La4BiSbS2 [P2/m] was studied in r²SCAN+rVV10, where its elastic tensor component C11 equals 112 GPa, its elastic tensor component C12 equals 38.0 GPa, its elastic tensor component C13 equals 51.4 GPa, its elastic tensor component C22 equals 115 GPa, its elastic tensor component C23 equals 52.0 GPa and its elastic tensor component C33 equals 101 GPa.
Within r²SCAN+rVV10, Ca2PbAlF9 [P-1] is found to have an elastic tensor component C11 of 117 GPa, an elastic tensor component C12 of 45.4 GPa, an elastic tensor component C13 of 41.9 GPa, an elastic tensor component C22 of 117 GPa, an elastic tensor component C23 of 41.4 GPa and an elastic tensor component C33 of 143 GPa.
Within r2SCAN, Ag6ZnF8 [#148] is found to have an elastic tensor component C11 of 97.3 GPa, an elastic tensor component C12 of 63.2 GPa, an elastic tensor component C13 of 68.4 GPa, an elastic tensor component C33 of 105 GPa, an elastic tensor component C44 of 16.7 GPa and an elastic tensor component C14 of -5.5 GPa.
PdSe2O5 [#15] was studied in r²SCAN+rVV10, where its elastic tensor component C44 equals 23.6 GPa, its elastic tensor component C55 equals 15.3 GPa, its elastic tensor component C66 equals 22.5 GPa, its elastic tensor component C15 equals 5.5 GPa, its elastic tensor component C25 equals -12.9 GPa and its elastic tensor component C35 equals -2.4 GPa.